Simulation summary

LAK + Landauer transport run on the (021) twin boundary in MnP-type NiSi (remark: the same calculation in r2SCAN missed its lab check on pure metals' clean boundaries) finished: AR = 2.62 fΩ m², mean probability of electron backscattering at the interface = 59.7 %, area-normalised Landauer conductance, G/A = 0.2275 ×10¹⁵ S/m²
LAK + Landauer transport run on the Al-terminated θ-CuAl2(110) / 1 atomic plane of rock-salt TiN(001) / Al-terminated θ-CuAl2(110) junction, listed from the bottom up, matched at 5:12:5 surface cells, strained by up to 2.8%, each crystal's close-packed rows turned from the last one's by 16° then 16° (remark: the same calculation in r2SCAN missed its lab check on sharp joins of pure metals; an idealized interface; may not be converged) finished: AR = 1.97 fΩ m², mean probability of electron backscattering at the interface = 63.4 %, area-normalised Landauer conductance, G/A = 0.3211 ×10¹⁵ S/m²